Calculated properties

ZnGeN2 in R-3m, No. 166 was studied in mBJ, where its hole mass (harmonic mean over directions) equals 0.715 m_e.
rutile SnO2 ((001) biaxial strain, ε = -0.75%) was studied in DFT-PBEsol, where its hole mass (harmonic mean over directions) equals 1.403 m_e, its energy relative to the unstrained cell equals 1.375 meV/atom and its mean in-plane stress, positive in tension equals -2.218 GPa.
Within DFT-PBE, B3NP2 in Imm2, No. 44 is found to have a hole mass (harmonic mean over directions) of 0.294 m_e.
Within DFT-PBE, InBN2 in P-4m2, No. 115 is found to have a hole mass (harmonic mean over directions) of 0.311 m_e.
In the lab, ZnS (zincblende, F-43m) at ambient pressure shows a hole mass of 0.59 m_e (300 K). Within AM05, zinc-blende ZnS in F-43m (at 4.5 GPa) is found to have a hole mass (harmonic mean over directions) of 0.378 m_e.
Within DFT (LDA), BN in F-43m (-2.4% uniaxial strain along [110]) is found to have a hole mass (harmonic mean over directions) of 0.540 m_e, an energy relative to the unstrained cell of 10.19 meV/atom and a uniaxial stress, positive in tension of -24.17 GPa.
Within DFT-PBEsol, aluminum gallium nitride (Al2GaN3) in P-3m1, No. 164 (remark: doubtful) is found to have a hole mass (harmonic mean over directions) of 1.399 m_e.
Experimentally, unstrained ZnO (wurtzite, P63mc) has a hole mass of 0.59 m_e (single value). wurtzite ZnO ((0001) biaxial strain, ε = +2%) was studied in AM05, where its hole mass (harmonic mean over directions) equals 0.427 m_e, its energy relative to the unstrained cell equals 5.784 meV/atom and its mean in-plane stress, positive in tension equals 4.131 GPa.
Within PBE+D3(BJ), rocksalt SrS in Fm-3m, No. 225 ((001) biaxial strain, ε = -0.75%) is found to have a hole mass (harmonic mean over directions) of 0.527 m_e, an energy relative to the unstrained cell of 1.564 meV/atom and a mean in-plane stress, positive in tension of -1.075 GPa.
antifluorite Rb2Se (-2.25% biaxial strain in (001), no Poisson relaxation) was studied in revTPSS (remark: doubtful), where its hole mass (harmonic mean over directions) equals 2.473 m_e.
barium calcium antimonide (BaCa2Sb2) in P-3m1, No. 164 was studied in DFT-PBEsol, where its hole mass (harmonic mean over directions) equals 0.492 m_e, its shear modulus (Hill average) equals 17.43 GPa, its Young's modulus (Hill average) equals 44.24 GPa, its elastic constant C11 equals 55.97 GPa and its elastic constant C12 equals 25.77 GPa.
ordered Ga0.5Al0.5N in P3m1, No. 156 ((0001) biaxial strain, ε = +2.4%) was studied in DFT-PBEsol, where its hole mass (harmonic mean over directions) equals 0.649 m_e, its shear modulus (Hill average) equals 109.2 GPa, its Young's modulus (Hill average) equals 269.1 GPa, its elastic constant C11 equals 320.7 GPa and its elastic constant C12 equals 98.20 GPa.
Within DFT-PBE, cubic BAs in F-43m, No. 216 is found to have a hole mass (harmonic mean over directions) of 0.231 m_e.
zinc-blende SnC in F-43m was studied in DFT-r2SCAN, where its hole mass (harmonic mean over directions) equals 0.180 m_e.
Measurements on GaAs (F-43m) at ambient pressure find a hole mass of 0.48 m_e. Within DFT-PBE, zinc-blende GaAs in F-43m (at 4 GPa) is found to have a hole mass (harmonic mean over directions) of 0.081 m_e.
luzonite Ga0.75Al0.25As was studied in DFT-PBEsol, where its hole mass (harmonic mean over directions) equals 0.114 m_e.
Within DFT-PBE, La2O2Te in I4/mmm, No. 139 (+4.5% biaxial strain in (001), no Poisson relaxation) is found to have a hole mass (harmonic mean over directions) of 0.568 m_e.
Within SCAN, cubic CsGeBr3 is found to have a hole mass (harmonic mean over directions) of 0.055 m_e.
Experimentally, unstrained SiC (3C, F-43m) has a hole mass of 0.45 m_e. Within DFT-PBEsol, zincblende SiC (-2.4% [110] uniaxial strain, lateral dimensions fixed) is found to have a hole mass (harmonic mean over directions) of 0.510 m_e, an energy relative to the unstrained cell of 10.11 meV/atom and a uniaxial stress, positive in tension of -13.01 GPa.
hafnon (HfSiO4) (P = 12 GPa) was studied in DFT-PBE (remark: doubtful), where its hole mass (harmonic mean over directions) equals 2.285 m_e.
Within revPBE, ordered CaTe0.75S0.25 in Pm-3m, No. 221 is found to have a hole mass (harmonic mean over directions) of 0.341 m_e.
Within DFT (LDA), half-Heusler TiIrSb is found to have a hole mass (harmonic mean over directions) of 0.573 m_e, a shear modulus (Hill average) of 69.47 GPa, a Young's modulus (Hill average) of 184.9 GPa, an elastic constant C11 of 264.3 GPa and an elastic constant C12 of 141.6 GPa.
Within r2SCAN+D3(BJ), ordered In0.25Al0.75P in P-4m2, No. 115 (with the lattice vectors of InGa3P4) is found to have a hole mass (harmonic mean over directions) of 0.338 m_e.
Measurements on unstrained ZnTe (zinc blende, F-43m) find a hole mass of 0.6 m_e (single value). Within LAK, ZnTe in F-43m (-1.2% biaxial strain in the (001) plane) is found to have a hole mass (harmonic mean over directions) of 0.237 m_e, an energy relative to the unstrained cell of 3.010 meV/atom and a mean in-plane stress, positive in tension of -1.213 GPa.
Within DFT-PBEsol, indium gallium nitride (In2GaN3) in Immm, No. 71 (with the lattice vectors of Sc2GaN3) (remark: doubtful) is found to have a hole mass (harmonic mean over directions) of 0.418 m_e.
Within DFT-r2SCAN, GaAl2NP2 in P3m1, No. 156 is found to have a hole mass (harmonic mean over directions) of 0.319 m_e.
Within AM05+SOC, HfPtSi in F-43m is found to have a hole mass (harmonic mean over directions) of 0.821 m_e.
zinc-blende BeSe in F-43m (-1.5% biaxial strain in the (001) plane) was studied in rSCAN, where its hole mass (harmonic mean over directions) equals 0.363 m_e, its energy relative to the unstrained cell equals 3.810 meV/atom and its mean in-plane stress, positive in tension equals -2.344 GPa.
strontium zinc nitride (Sr2ZnN2) in I4/mmm, No. 139 ((001) biaxial strain, ε = +1.5%) was studied in vdW-DF-C09 (remark: doubtful), where its hole mass (harmonic mean over directions) equals 0.769 m_e.
In experiments on unstrained CdTe (zincblende, F-43m), the hole mass is 0.66 m_e. Within DFT-PBE, sphalerite-type CdTe ((110) biaxial strain, ε = -1.5%) is found to have a hole mass (harmonic mean over directions) of 0.173 m_e.
Within DFT-PBE, antifluorite Rb2S ((001) biaxial strain, ε = -1.6%) (remark: doubtful) is found to have a hole mass (harmonic mean over directions) of 2.417 m_e.
Within DFT-PBEsol, BAlN2 in R-3m, No. 166 is found to have a hole mass (harmonic mean over directions) of 0.680 m_e.